Computed values

Crystal & Case & Theory & Remark & Result \\
\hline
gaseous Si2Br6 & name: hexabromodisilane & CCSD(T)//ωB97X-D3(BJ) & not checked against measurements & EA_vert -0.11 eV; adiabatic electron affinity Eea 1.46 eV; vertical detachment energy of the anion 2.74 eV \\
gaseous Ir(NH2)2 & name: diamidoiridium & B2GP-PLYP-D3(BJ)//ωB97X-D3(BJ) & not checked against measurements; this method's vertical and adiabatic electronic energies are in an impossible order, so at least one is poor & EA_vert 1.15 eV \\
gaseous Fe(acac) & name: (acetylacetonato)iron & CCSD(T)//ωB97X-D3(BJ) & not checked against measurements; a ground state's spin is unsure; not a one-electron transition, so may not be a spectrum's first strong band & EA_vert 0.54 eV \\
gaseous Cr(CO)4(NCMe) & name: (acetonitrile)tetracarbonylchromium & B2GP-PLYP-D3(BJ)//ωB97X-D3(BJ) & not checked against measurements; the double hybrid and the other functionals disagree; spin-contaminated & EA_vert -0.20 eV \\
gaseous Ni(OH)(hfac) & name: (hexafluoroacetylacetonato)(hydroxo)nickel & ωB97M-V//ωB97X-D3(BJ) & not checked against measurements & EA_vert 1.73 eV; adiabatic electron affinity Eea 2.07 eV; vertical detachment energy of the anion 2.36 eV \\